Simulation summary

According to HSE06//r2SCAN+rVV10, a rearranged form of bare β-Ga2O3(010), after adsorbing 0.7 HBr per nm² (1.37 nm² cell) has an E_HOMO of the slab's top half (vs. vacuum level) of -7.79 eV and a LUMO level of the upper half of the slab relative to vacuum of -4.12 eV.
At the HSE06//r2SCAN+rVV10 level, a rearranged form of α-cristobalite SiO2(101) with NH2, after replacing 4.9 NH2 per nm² by Cl (periodic surface cell, 1.63 nm² in area) (remark: the surface is metastable, as it has a lower form) shows an E_HOMO of the slab's top half (vs. vacuum level) of -9.26 eV and a LUMO level of the upper half of the slab relative to vacuum of -1.52 eV.